First-principles data

Q: What does PBEsol give for B2 RuGa (+1% isotropic strain within the (110) plane)?
A: The density is 10.49 g/cm³, the mean distance to the nearest neighbour is 2.584 Å, the shortest distance from Ga to its first shell of neighbours is 2.584 Å, the longest distance from Ga to its first shell of neighbours is 2.615 Å and the strain normal to the (110) plane is -0.795 %.

Q: What does PBEsol give for tetragonal ZnCdS₂ (P4̄m2)?
A: The density is 4.592 g/cm³, the mean distance to the nearest neighbour is 2.382 Å, the mean distance from Zn to its 4 nearest neighbours is 2.340 Å and the mean distance from Cd to its 4 nearest neighbours is 2.510 Å.

Q: What does PBEsol give for delta-TiCu (P4/mmm)?
A: The density is 6.784 g/cm³, the mean distance to the nearest neighbour is 2.664 Å, the lattice constant a is 2.664 Å, the lattice constant c is 3.844 Å and the mean distance from the Cu site to its 12 nearest neighbours is 2.682 Å.
In experiments on TiCu (P4/mmm), a = 3.14, c = 2.856 Å (δ, L1_0). In experiments on TiCu (amorphous), the density is 6.25 g/cm³.

Q: What does r2SCAN give for cubic niobium monoselenide (Pm3̄m)?
A: The density is 6.702 g/cm³, the mean distance to the nearest neighbour is 2.518 Å, the lattice constant a is 5.036 Å and the mean distance from the Se site to its 4 nearest neighbours is 2.518 Å.